- Sr2Ag4Sn3Bi (P-4m2): r2SCAN L* 69, CIE a* 17, b* value -8, C* value in CIELAB color space 19
- MgAgAu₆ (P6̄m2): r2SCAN L* 90, CIE a* 1, b* value 17, C* value in CIELAB color space 17
- MgNb₂Co₂ (P4/mbm): r2SCAN L* 79, CIE a* 0.00, b* value -1, C* value in CIELAB color space 1
- Sr2Pd4Ge3Sb (P-4m2): r2SCAN L* 83, CIE a* -5, b* value 20, C* value in CIELAB color space 20
- Ba₂Au₂In (P4/mbm): r2SCAN L* 73, CIE a* -1, b* value 2, C* value in CIELAB color space 2
- Cu₅P (Cmmm): r2SCAN L* 77, CIE a* 6, b* value 2, C* value in CIELAB color space 6
- Sc₂Cu₂Zn₁₅ (R3̄m): r2SCAN L* 77, CIE a* 2, b* value -3, C* value in CIELAB color space 4
- PdZnInGa (I4mm): r2SCAN L* 86, CIE a* 0.00, b* value 2, C* value in CIELAB color space 2
- SrNbO3 (R-3c): r2SCAN L* 61, CIE a* 50, b* value 67, C* value in CIELAB color space 84
- Sr₂Pt₃InSi₄ (P4̄m2): r2SCAN L* 73, CIE a* 7, b* value 4, C* value in CIELAB color space 8
- MoNiRh (Imm2): r2SCAN L* 84, CIE a* 1, b* value -1, C* value in CIELAB color space 2
- ZrCuAs₂ (P4/nmm): r2SCAN L* 78, CIE a* 1, b* value 7, C* value in CIELAB color space 7